Calculated properties

When a surface Zn atom (bonded to 3 O, and to O of the adsorbate; 1.4 Å below the adsorbate-free surface's top heavy atom) beside intact adsorbed iPrOH on hydroxylated w-ZnO(0001) with a bridging OH coverage of 5.6 nm⁻² (at a coverage of 0.92/nm²) is calculated with HSE06 ΔSCF on r2SCAN+rVV10 geometries (remark: the slab has an unscreened polarization field; the slab's own field lowers the top's lines by roughly 0.2 eV against the substrate's; its calibration, in a metal, may not carry over; at best metastable, as a reacted form is lower; a bond of the surface opens), the Zn 2p3/2 core-level binding energy (CLBE, from the surface's pre-adsorption vacuum level, aligned to one measured peak) is 1024.26 eV.